DFT results

Crystal; System; Method; Minimum Nb–O bond length [Å]; Largest bonded Nb–O distance [Å]; Distance from adsorbate Nb to the bonded surface O atom [Å]; Height along the surface normal, measured from the adsorbate-free slab's topmost heavy atom [Å]
hydroxylated α-Al2O3(0001) surface with 15.3 bridging OH groups per nm²; Nb atom (bonded to 5 O, and to O of the surface) of intact adsorbed Nb(OEt)5, adsorbed at an areal density of 0.73/nm²; r2SCAN+rVV10; 1.92; 1.98; 2.23; 2.5